Task: estimate the r2SCAN+rVV10 result for the reaction O-GaCl2* + H2O → O-GaCl(OH)* + HCl (co-reactant's ligand exchange; following O-H* + GaCl3 → O-GaCl2* + HCl; the grafted Ga is bonded to one O and one OH of the surface) on α-cristobalite SiO2(101) surface with 4.9 single silanol groups/nm² (1.63 nm² surface cell) (remark: not checked against measurements).
Answer: ΔE_ads of the pre-reaction complex (negative when bound) -0.97 eV, E(separated products) − E(separated reactants) 0.47 eV, net energy change for adsorption plus surface reaction, starting from separated reactants and excluding product desorption 0.23 eV and energy cost of releasing the product molecule from the surface into the gas phase 0.24 eV

Q: What does HSE06-D3(BJ)//r2SCAN+rVV10 give for the reaction Si-H* + B(OEt)3 → Si-B(OEt)2* + EtOH (ligand exchange on a hydrogen-ended surface) on Si(100)-(2×1), with one H on each dimer atom (1.18 nm² cell) (remark: not checked against measurements)?
A: The ΔE_ads of the pre-reaction complex (negative when bound) is -0.62 eV, the E(separated products) − E(separated reactants) is 0.94 eV, the ΔE_rxn (separated reactants → separated products, best site found) is 0.82 eV, the net energy change for adsorption plus surface reaction, starting from separated reactants and excluding product desorption is 0.61 eV and the energy cost of releasing the product molecule from the surface into the gas phase is 0.33 eV.